Crystal	Case	Theory	Remark	Result
a-SiO₂-Y₂O₃-GeO₂ (molar ratio 71.5:21.2:7.3)	-	r²SCAN+rVV10	a learned potential made the glass	density 3.442 g/cm³; Young's modulus 77.218 GPa; mean coordination of the cations 4.850; mean bond length 1.951 Å; formation energy -3.188 eV/atom
a-Si₀.₆₃Ta₀.₂₆Al₀.₁₁O₁.₀₆N₀.₆₈	-	hybrid DFT (HSE06)	a learned potential made the glass	calculated gap with tail states 3.333 eV
amorphous Al2SiO5	Co on Al's site	hybrid DFT (HSE06)	this method failed its lab check; a learned potential made the glass; HSE06 spreads holes too much in silica; often metastable	standard deviation over sites of the transition level above valence band (-1/-2) 0.42 eV
a-(SnO₂)₀.₉₈(Sb₂O₅)₀.₀₂	-	r²SCAN+rVV10	a learned potential made the glass	mean Born charge (O) -2.09 e; mean Born charge (Sb) 4.69 e; mean Born charge (Sn) 4.20 e